DFT results

Q: What does r2SCANh give for rhombohedral GeSi2N4 (space group No. 160)?
A: The calculated largest spacing between adjacent energy levels near the Fermi level is 3.911 eV and the calculated highest occupied to lowest unoccupied eigenvalue gap is 3.911 eV.

Q: What does PET-OMat-S (machine-learned potential) give for rhombohedral Zn5Se4Te (space group No. 160)?
A: The modulus of rigidity (Hill average) is 26.04 GPa, the Young's modulus (Voigt–Reuss–Hill average) is 66.98 GPa, the Poisson's ratio (Hill) is 0.286, the polycrystalline longitudinal sound velocity is 4.105 km/s, the polycrystalline transverse sound velocity is 2.246 km/s and the Debye characteristic temperature from elastic data is 255.8 K.

Task: estimate the MACE-MPA-0 (machine-learned potential) result for a neutral O monovacancy (site 5 of 6) in orthorhombic NbTi3O8 (space group No. 25) (24-atom cell, from the pure elements).
Answer: defect formation enthalpy ΔHf 5.80 eV

Q: What does LDA give for a two-dimensional crystal of rhombohedral SnHfO3 (space group No. 148) (2 layers)?
A: The ionization potential (IP) is 5.22 eV.

Task: estimate the PBE+D4 result for a two-dimensional crystal of monoclinic BiSb5Te9 (space group No. 8) (1 layer).
Answer: ionization potential (IP) 4.99 eV

Task: estimate the HSE06@PBE result for the (110) surface of BeSnP2 (space group I-42d) (5.7 Å film).
Answer: electron affinity (EA) 5.09 eV

Task: estimate the PBE+D3 result for substitutional Sb on the Te site in tetragonal Li5GaN2Te (space group No. 123) (1 in 4) (remark: doubtful: the moment doesn't fit the electron count, so bands are partly filled on this k-mesh).
Answer: calculated highest occupied to lowest unoccupied eigenvalue gap 0.000 eV

Task: estimate the r²SCAN result for the (010) face of orthorhombic ZrSn2 (space group No. 70) (7.3 Å film) (remark: doubtful: it includes the strain energy of another functional's geometry).
Answer: specific surface energy 1.05 J/m2